compound & space group & system & theory & remark & result \\
\hline
Ba2LiAg3Sn4 & P-4m2 & - & DFT-r2SCAN & - & DOS within ~0.2 eV of E_F 0.517 states/eV per atom \\
TaTcIrAl & P4/nmm, tetragonal & - & MS1 & - & energy relative to the F-43m ordering 29.73 meV/atom \\
TiZrPtS6 & P3m1, trigonal & pressure: 1 GPa & r2SCAN+D3(BJ) & - & calculated band gap 0.29 eV \\
PdRuF6 & R-3, rhombohedral & - & DFT-PBEsol & - & magnetic moment 0.00 μB/atom \\
Sc3InO & Pm-3m & - & DFT-HSE06 & - & volume 17.5 Å³ per atom \\
MgScRhPt & F-43m, cubic & - & PBEsol+DMFT & - & calculated band gap 0.00 eV \\
Ni5CuGa4 & P4/mmm, tetragonal & - & MACE-MPA-0 (machine-learned potential) & - & volume 12.2 Å³ per atom \\
Pb2GeS3 & Amm2, orthorhombic & using the Pb2SnS3 cell parameters & DFT-r2SCAN & doubtful & harmonic average of the effective mass of holes over crystal directions 0.522 mₑ \\
Mn2Au10AlIn & I4/mmm, tetragonal & (101)-layered antiferromagnetic order & DFT-PBEsol & - & mass density 14.53 g/cm3; average nearest-neighbour interatomic distance 2.756 Å \\
Ca2YSe3 & P-3m1, trigonal & using the Ca2YS3 cell parameters & DFT-PBEsol & - & elastic stiffness coefficient c33 141.0 GPa; elastic stiffness coefficient c44 84.75 GPa; isotropic Poisson ratio (VRH) 0.281; polycrystalline longitudinal sound velocity 5.709 km/s; polycrystalline transverse sound velocity 3.149 km/s; elastic Debye temperature θ_D 376.0 K \\
Cu2HgSnTe4 & I-42m & -1.2% uniaxial strain along [001] & DFT-HSE06 & - & calculated band gap 0.38 eV \\
BaCaAl4Se4Te4 & C222 & - & N12 & - & median ħω of optical transitions 4.865 eV \\
CaB2Se4 & Cccm, orthorhombic & - & MACE-MPA-0 (machine-learned potential) & - & bulk elastic modulus 39 GPa \\
MgPdAu6 & I4/mmm & - & DFT (LDA) & doubtful: it includes the strain energy of another functional's geometry & formation energy from the elements -0.24 eV atom⁻¹ \\
ScInSe2O8 & P-3m1, trigonal & - & DFT-HSE06 & - & electron effective mass 0.59 mₑ \\
Ru7Pt & Fmm2, orthorhombic & [010] axis strained uniaxially by +2% & LAK & - & DOS within ~0.2 eV of E_F 0.877 states/eV per atom \\
RuRhCo4 & C2/m, monoclinic & - & DFT-PBEsol & - & magnetic moment 1.34 μB/atom \\
La2Ir3GaSi4 & P-4m2, tetragonal & pressure: 1.5 GPa & DFT-PBEsol & - & DOS within ~0.2 eV of E_F 0.640 states/eV per atom \\
FeRh2Ga & P4/mmm, tetragonal & - & DFT-PBEsol & - & calculated band gap 0.00 eV \\
Y2InGa2As5 & I4mm, tetragonal & - & MACE-MPA-0 (machine-learned potential) & - & lowest zone-centre optic mode frequency (negative when imaginary) -96.81 1/cm \\
NbRuCo2 & Amm2, orthorhombic & - & DFT-PBEsol & - & DOS within ~0.2 eV of E_F 1.149 states/eV per atom \\
CdHg3Zn4Se8 & P3m1 & -1.6% biaxial strain in the (10-10) plane & DFT-r2SCAN & - & volume 25.5 Å³ per atom \\
ZnMg5Se4Te2 & P3m1, trigonal & - & PBEsol+D3 & doubtful: it includes the strain energy of another functional's geometry & formation energy from the elements -0.95 eV atom⁻¹ \\
Hf7SiC2N2 & Pmm2 & - & DFT-HSE06 & doubtful: it includes the strain energy of another functional's geometry & formation energy from the elements -0.78 eV atom⁻¹ \\